Simulation summary

compound, case, method, remark, result
gaseous InMe2(OCH2CF3), "name: dimethyl(2,2,2-trifluoroethoxo)indium", B2GP-PLYP-D3(BJ)//ωB97X-D3(BJ), not checked against measurements, ionisation energy (vertical) 9.66 eV; adiabatic ionization potential 8.74 eV; EA (adiabatic) 0.73 eV; anion vertical electron detachment energy (VEDE) 1.76 eV
gaseous TiF2(NMe2)2, name: bis(dimethylamido)difluorotitanium, PBE0-D3(BJ)//ωB97X-D3(BJ), not checked against measurements, ionisation energy (vertical) 8.32 eV; adiabatic ionization potential 7.50 eV; EA (adiabatic) 0.74 eV; anion vertical electron detachment energy (VEDE) 1.33 eV
gaseous Mo(CF3)F5, name: pentafluoro(trifluoromethyl)molybdenum, B2GP-PLYP-D3(BJ)//ωB97X-D3(BJ), not checked against measurements, ionisation energy (vertical) 12.01 eV; adiabatic ionization energy (AIE) including structural rearrangement of the cation 8.38 eV; vertical first electron affinity 3.39 eV; EA (adiabatic) 4.24 eV; anion vertical electron detachment energy (VEDE) 4.88 eV
gaseous Ta(OH)2, name: dihydroxotantalum, B2GP-PLYP-D3(BJ)//ωB97X-D3(BJ), not checked against measurements; a ground state's spin is unsure; spin-contaminated, ionisation energy (vertical) 7.09 eV; adiabatic ionization potential 6.93 eV; vertical first electron affinity 0.24 eV; EA (adiabatic) 0.38 eV
gaseous Si(vinyl)Cl2, name: dichloro(vinyl)silicon, PBE0-D3(BJ)//ωB97X-D3(BJ), not checked against measurements, ionisation energy (vertical) 8.30 eV; adiabatic ionization potential 7.17 eV; vertical first electron affinity 1.35 eV; EA (adiabatic) 2.16 eV; anion vertical electron detachment energy (VEDE) 3.00 eV
gaseous SiFCl3, name: trichlorofluorosilane, ωB97M-V//ωB97X-D3(BJ), -, ionisation energy (vertical) 12.10 eV; adiabatic ionization potential 11.63 eV; EA (adiabatic) 0.57 eV
gaseous Zn(OEt)2, name: diethoxozinc, r2SCAN-D4//ωB97X-D3(BJ), not checked against measurements, ionisation energy (vertical) 8.71 eV; adiabatic ionization potential 8.52 eV; EA (adiabatic) 0.51 eV; anion vertical electron detachment energy (VEDE) 1.85 eV
gaseous AcOMe, name: methyl acetate, ωB97M-V//ωB97X-D3(BJ), -, ionisation energy (vertical) 10.45 eV; adiabatic ionization potential 10.06 eV
gaseous ZnH(CF3), name: hydrido(trifluoromethyl)zinc, CCSD(T)//ωB97X-D3(BJ), not checked against measurements, ionisation energy (vertical) 11.17 eV; adiabatic ionization potential 10.30 eV; EA (adiabatic) 0.27 eV; anion vertical electron detachment energy (VEDE) 1.28 eV
gaseous Se(CF3), name: (trifluoromethyl)selenium, CCSD(T)//ωB97X-D3(BJ), not checked against measurements, ionisation energy (vertical) 10.20 eV; adiabatic ionization potential 9.95 eV; vertical first electron affinity 2.79 eV; EA (adiabatic) 2.96 eV; anion vertical electron detachment energy (VEDE) 3.13 eV
gaseous PbCl2, name: lead dichloride, ωB97M-V//ωB97X-D3(BJ), not checked against measurements, ionisation energy (vertical) 10.43 eV; adiabatic ionization potential 9.99 eV; vertical first electron affinity 1.54 eV; EA (adiabatic) 1.79 eV; anion vertical electron detachment energy (VEDE) 1.97 eV
gaseous ZrCl2Br2, name: dibromodichlorozirconium, PBE0-D3(BJ)//ωB97X-D3(BJ), -, ionisation energy (vertical) 10.69 eV
gaseous GaMe2(dmae), name: (2-dimethylaminoethoxo)dimethylgallium, r2SCAN-D4//ωB97X-D3(BJ), not checked against measurements, ionisation energy (vertical) 7.81 eV; adiabatic ionization potential 7.64 eV
gaseous SnH3(tBu), name: (tert-butyl)trihydridotin, B2GP-PLYP-D3(BJ)//ωB97X-D3(BJ), not checked against measurements, ionisation energy (vertical) 9.18 eV; adiabatic ionization potential 8.22 eV
gaseous GaMe(iPr), name: isopropyl(methyl)gallium, PBE0-D3(BJ)//ωB97X-D3(BJ), not checked against measurements, ionisation energy (vertical) 6.74 eV; adiabatic ionization potential 5.76 eV; vertical first electron affinity 0.55 eV; EA (adiabatic) 0.96 eV; anion vertical electron detachment energy (VEDE) 1.23 eV
gaseous In(iPr-fmd)2, "name: bis(N,N'-diisopropylformamidinato)indium", PBE0-D3(BJ)//ωB97X-D3(BJ), not checked against measurements, ionisation energy (vertical) 6.22 eV; adiabatic ionization potential 4.90 eV; vertical first electron affinity 0.80 eV; adiabatic electron affinity (rearranged anion) 1.84 eV; VDE (rearranged anion) 2.84 eV
gaseous SiMe2(NHMe), name: dimethyl(methylamido)silicon, CCSD(T)//ωB97X-D3(BJ), not checked against measurements, ionisation energy (vertical) 6.57 eV; adiabatic ionization potential 5.53 eV; vertical first electron affinity 0.24 eV; EA (adiabatic) 0.82 eV; anion vertical electron detachment energy (VEDE) 1.53 eV
gaseous MoCpCl(CO), name: carbonylchloro(cyclopentadienyl)molybdenum, ωB97M-V//ωB97X-D3(BJ), not checked against measurements, ionisation energy (vertical) 7.33 eV; vertical first electron affinity 1.23 eV; EA (adiabatic) 1.47 eV; anion vertical electron detachment energy (VEDE) 1.84 eV
gaseous NH2I, name: iodoamine, PBE0-D3(BJ)//ωB97X-D3(BJ), -, ionisation energy (vertical) 9.23 eV
gaseous Ir(CO)(PH3), name: carbonyl(phosphine)iridium, B2GP-PLYP-D3(BJ)//ωB97X-D3(BJ), not checked against measurements, ionisation energy (vertical) 7.90 eV; anion vertical electron detachment energy (VEDE) 2.20 eV
gaseous AlOF, name: fluorooxoaluminium, B2GP-PLYP-D3(BJ)//ωB97X-D3(BJ), not checked against measurements, ionisation energy (vertical) 10.61 eV; adiabatic ionization potential 10.36 eV; vertical first electron affinity 1.04 eV; EA (adiabatic) 1.54 eV; anion vertical electron detachment energy (VEDE) 2.20 eV
gaseous PCl2(SH), name: dichloro(sulfanyl)phosphine, B2GP-PLYP-D3(BJ)//ωB97X-D3(BJ), not checked against measurements, ionisation energy (vertical) 9.77 eV; adiabatic ionization potential 9.17 eV; EA (adiabatic) 1.43 eV; anion vertical electron detachment energy (VEDE) 3.29 eV
gaseous Te(SH)2, name: bis(sulfanyl)tellurium, PBE0-D3(BJ)//ωB97X-D3(BJ), not checked against measurements, ionisation energy (vertical) 8.74 eV; adiabatic ionization potential 8.23 eV; EA (adiabatic) 1.46 eV; anion vertical electron detachment energy (VEDE) 2.63 eV
gaseous V(SiH3)Cl3, name: trichloro(silyl)vanadium, PBE0-D3(BJ)//ωB97X-D3(BJ), not checked against measurements, ionisation energy (vertical) 8.86 eV; adiabatic ionization energy (AIE) including structural rearrangement of the cation 7.47 eV; vertical first electron affinity 2.92 eV; EA (adiabatic) 3.55 eV; anion vertical electron detachment energy (VEDE) 3.98 eV